Calculated properties

Q: What does r²SCAN+rVV10 give for the band of the symmetric Hf-O stretch of OH bonded to two Hf (mixed with the Hf-O stretch of O bonded to two Hf; one mode per cell) at the reacting site after the step Hf-O-H* + Hf(NMe2)4 → Hf-O-Hf(NMe2)3* + HNMe2 (earlier: HfCl4 binds at O-H and loses Cl as HCl, then H2O replaces the grafted group's Cl with OH, releasing HCl (three times)) on OH-terminated α-cristobalite SiO2(101) with 4.9 single Si-OH groups per nm² (supercell cross-section 1.6 nm²) (remark: the product may have lower forms)?
A: The average length of the bonds undergoing the stretching vibration is 2.061 Å and the Cartesian IFC between the bonded atoms in the bond direction is 12.2 eV/Å².